Calculated properties

The initial uptake of MoCl5 after the inhibitor trimethoxy(propyl)silane (100 Pa; a full layer wherever it stays) on bare Pt(111) versus amorphous SiO2 with 4.1 OH per nm² (precursor at 10 Pa) was studied in transition-state theory on rev-vdW-DF2//r2SCAN+rVV10 (no better than guessing on published processes) (remark: this method missed its lab check on sticking probabilities; first steps on ideal surfaces, not a film's selectivity; one patch of a glass that a learned potential made; the limits are for a further step that takes 1 s or no time; the slab has a lower form; this approach missed its lab check on selectivity; uptake on Pt(111) is rough; uptake on SiO2 may be too low), where its lower limit of log10 of the uptake rate on Pt(111) over that on SiO2 (550 °C) equals 0.3 and its upper limit of log10 of the uptake rate on Pt(111) over that on SiO2 (550 °C) equals 2.8.